First-principles data

crystal & functional & remark & GBE [J/m2] \\
\hline
56-degree asymmetric boundary joining the (1 0 2) and ($\bar{4}$ 3 $\bar{2}$) faces of two MnP-type NiSi grains & RPBE & not checked against measurements; a lower structure may exist & 1.01 \\